{"compound": "In3GaAl3N7", "space_group": "No. 8", "system": "neutral Ga-on-Al antisite (site 3 of 3), 42-atom host supercell", "method": "HISS", "computed widest gap in the density of states around E_F [eV]": 2.843, "computed energy of the lowest unoccupied state relative to the highest occupied state [eV]": 2.843}
{"compound": "LiNbO2", "space_group": "P63/mmc", "method": "DD-RSH-CAM", "computed widest gap in the density of states around E_F [eV]": 2.652, "computed energy of the lowest unoccupied state relative to the highest occupied state [eV]": 2.652}